When the (111) surface of nickel is calculated with r²SCAN, the Ead of C using r²SCAN is 2.50 eV, the E_ads of CH3 (r2SCAN) is 0.44 eV and the r2SCAN adsorption energy of C relative to that of CH3 is 2.05 eV.
We ran r²SCAN on the (100) surface of Pd3Sn2Ge in P21/c and found that its Ead of C using r²SCAN is 4.29 eV, its E_ads of CH3 (r2SCAN) is 0.46 eV and its r2SCAN adsorption energy of C relative to that of CH3 is 3.82 eV.
We ran r²SCAN on the (100) surface of Pd4Ga3Sn in P21 (slab: large) and found that its Ead of C using r²SCAN is 4.21 eV, its E_ads of CH3 (r2SCAN) is 0.81 eV and its r2SCAN adsorption energy of C relative to that of CH3 is 3.40 eV.
When the (201) surface of MnMo2Si2 in P4/mbm (slab: large) is calculated with r²SCAN, the Ead of C using r²SCAN is 2.13 eV, the Ead of O using r²SCAN is -0.82 eV and the carbon adsorption energy minus oxygen adsorption energy with the r2SCAN meta-GGA functional is 2.95 eV.
When the (110) surface of In3Pd4Sc in Im-3m (slab: large) is calculated with r²SCAN, the Ead of C using r²SCAN is 3.25 eV, the E_ads of CH3 (r2SCAN) is 0.63 eV and the r2SCAN adsorption energy of C relative to that of CH3 is 2.62 eV.
We ran r²SCAN on WAlGe in P3212 (slab: large) and found that its Ead of C using r²SCAN is 1.69 eV.
When the (0001) surface of AlCuNi2 in P-3m1 (slab: large) is calculated with r²SCAN, the Ead of C using r²SCAN is 4.20 eV, the E_ads of CH3 (r2SCAN) is 0.60 eV and the r2SCAN adsorption energy of C relative to that of CH3 is 3.60 eV.
We ran r²SCAN on the (11-20) surface of Pt5Mg3B in P-62m (slab: large) and found that its Ead of C using r²SCAN is 2.11 eV, its Ead of O using r²SCAN is 0.00 eV and its carbon adsorption energy minus oxygen adsorption energy with the r2SCAN meta-GGA functional is 2.11 eV.